First-principles data

Pb2TeSe in R-3m, rhombohedral / DFT-LDA / static dielectric constant: 174.3
KNbB2O6 in Pna21, orthorhombic / r²SCAN+rVV10 / static dielectric constant: 10.8
NbO2(OCN) in Cm, monoclinic / r2SCAN meta-GGA / static dielectric constant: 17.4
CsPbI3 in P63/mmc / r²SCAN+rVV10 / static dielectric constant: 19.7
Zn2(NH2)F3 in C2 / r²SCAN+rVV10 / static dielectric constant: 10.4
ScTeCl in Pmmn, orthorhombic / r²SCAN+rVV10 / static dielectric constant: 15.5
RbNa2Au3P2 in R-3m, rhombohedral / r²SCAN+rVV10 / static dielectric constant: 19.2
K2AlF5 in P4/mmm, tetragonal / r²SCAN+rVV10 / static dielectric constant: 4.9
3R β-CuSCN in R3m, rhombohedral / r²SCAN+D4 / static dielectric constant: 5.4
NaCaLaN2 in P3m1, trigonal / r²SCAN+rVV10 / static dielectric constant: 38.4
Sr(ClO2)2 in Ccce, orthorhombic / r²SCAN+rVV10 / static dielectric constant: 5.3
LuNiAs in F-43m, cubic / r²SCAN+rVV10 / static dielectric constant: 18.7
InZrTaN4 in Ima2, orthorhombic / r2SCAN meta-GGA / static dielectric constant: 47.0
Ta2O4IBr in Amm2, orthorhombic / r²SCAN+rVV10 / static dielectric constant: 50.4
ZrB2O4F2 in Fmm2, orthorhombic / HSE06 hybrid DFT / static dielectric constant: 7.1
NaNbO2 in P63/mmc / r2SCAN meta-GGA / static dielectric constant: 10.7